DFT results

Within PBEsol+D3(BJ), a substitutional gallium impurity at the cadmium site (GaCd) (site 4 of 6) in Cd₆STe₅ [P3m1, trigonal] (substitution level 1/18) (remark: doubtful: it includes the strain energy of another functional's geometry) is found to have a ΔE_sub of 0.6 eV.
Within PET-OMAD-S (machine-learned potential), a substitutional yttrium impurity at the zirconium site (YZr) in ZrB₂ [P-3m1, trigonal] (substitution level 1/18) is found to have a ΔE_sub of 1.3 eV.
Within MS-B86bl, a substitutional fluorine impurity at the boron site (FB) in Mg₂Ir₅B₂As [P4/mbm, tetragonal] (substitution level 1/12) (remark: doubtful) is found to have a ΔE_sub of 2.3 eV.
A substitutional silicon impurity at the antimony site (SiSb) in BiSbTe [Pnma, orthorhombic] (substitution level 1/8) was studied in hybrid DFT (HSE06) (remark: doubtful: it includes the strain energy of another functional's geometry), where its ΔE_sub equals 1.3 eV.
A substitutional tin impurity at the aluminum site (SnAl) in CaScAu₄Al₂ [R-3m, rhombohedral] (substitution level 1/8) was studied in PET-MAD-S 1.6 (machine-learned potential), where its ΔE_sub equals 0.4 eV.
Ga substituting for Ti in Pb2ZrTiO6 [R3m] (1 in 4) was studied in DFT (r2SCAN), where its ΔE_sub equals 6.0 eV.
A substitutional silver impurity at the iridium site (AgIr) (site 2 of 2) in WFeIr₆ [P4/mmm, tetragonal] (substitution level 1/24) was studied in DFT (r2SCAN), where its ΔE_sub equals 1.8 eV.
Within PET-MAD-S 1.6 (machine-learned potential), a substitutional tin impurity at the phosphorus site (SnP) in Li₂SrAg₂P₂ [R-3m, rhombohedral] (substitution level 1/8) is found to have a ΔE_sub of 1.6 eV.
A substitutional gallium impurity at the mercury site (GaHg) (site 1 of 2) in MgHg₂Zn₂Te₅ [R3m, rhombohedral] (substitution level 1/8) was studied in r2SCAN+SOC (remark: doubtful: it includes the strain energy of another functional's geometry), where its ΔE_sub equals 0.5 eV.
A substitutional silicon impurity at the boron site (SiB) in CsB₃H₃ [Fm-3m, cubic] (substitution level 1/24) was studied in DFT-PBEsol (remark: doubtful: the cell's symmetry or starting geometry may have kept it from a lower structure), where its ΔE_sub equals 3.5 eV.
P substituting for Te in In3SbTe2 [P-3m1] (1 in 8) was studied in hybrid DFT (HSE06), where its ΔE_sub equals 0.9 eV.
Within MACE-MPA-0 (machine-learned potential), Sb substituting for Si in SnSiGe2 [Amm2] (1 in 8) is found to have a ΔE_sub of 0.1 eV.
Ru substituting for V in Ni3V2O8 [Cmce] (1 in 4) was studied in DFT (r2SCAN), where its ΔE_sub equals 6.6 eV.
Within r2SCAN+SOC, a substitutional tantalum impurity at the zirconium site (TaZr) (site 3 of 3) in HfZr₅In₆ [Immm, orthorhombic] (substitution level 1/15) (remark: doubtful: it includes the strain energy of another functional's geometry) is found to have a ΔE_sub of 1.2 eV.
Ag substituting for In in TaNb6In [Pm-3] (1 in 4) was studied in DFT (r2SCAN), where its ΔE_sub equals 1.3 eV.
A substitutional chromium impurity at the tin site (CrSn) in a sheet of WSnS₄ (substitution level 1/6) was studied in PET-OMat-S (machine-learned potential), where its ΔE_sub equals -1.8 eV.
A substitutional zinc impurity at the gold site (ZnAu) (9-fold site) in BaAu₃Si [I4mm, tetragonal] (substitution level 1/15) was studied in PET-OMat-S (machine-learned potential), where its ΔE_sub equals 0.4 eV.
A substitutional tellurium impurity at the selenium site (TeSe) (site 1 of 3) in TaW₃S₂Se₆ [Pmm2, orthorhombic] (substitution level 1/12) was studied in rVV10, where its ΔE_sub equals 0.8 eV.
Within DFT-PBEsol, a substitutional rhenium impurity at the niobium site (ReNb) in A15 Nb₃Ir (substitution level 1/24) is found to have a ΔE_sub of 0.5 eV.
Within DFT-PBEsol, a substitutional tin impurity at the germanium site (SnGe) in InGeO₃ [P-31m, trigonal] (substitution level 1/6) is found to have a ΔE_sub of 0.6 eV.
A substitutional arsenic impurity at the phosphorus site (AsP) in Ba₄GeP [P4/mmm, tetragonal] (substitution level 1/4) was studied in AM05 (remark: doubtful: it includes the strain energy of another functional's geometry), where its ΔE_sub equals -0.2 eV.
Within DFT-PBEsol, a substitutional indium impurity at the vanadium site (In_V) (site 1 of 3) in HfV₃O₈ [Pmmm, orthorhombic] (substitution level 1/9) is found to have a ΔE_sub of 2.6 eV.
A substitutional niobium impurity at the zirconium site (NbZr) in ordered Zr₀.₅Ti₀.₅Au₃ [C2/m, monoclinic] (substitution level 1/4) was studied in PET-OMAD-S (machine-learned potential), where its ΔE_sub equals 1.6 eV.
Within DFT-PBEsol, Ge substituting for Ga (site 3 of 5) in Ba2Ga7Sn [C222] (1 in 21) is found to have a ΔE_sub of 0.2 eV.